mTASK gives In6WO12 (space group R-3) (+1.5% biaxial strain in the (11-20) plane) a calculated E_gap of 3.62 eV.